Simulation summary

Compound & Space group & Case & Theory & Energy relative to the unstrained cell [meV/atom] & Uniaxial stress, positive in tension [GPa] \\
\hline
Mn3Cu & Pmmn & -1.5% uniaxial strain along [001] & MACE-MPA-0 (machine-learned potential) & 1.398 & -2.361 \\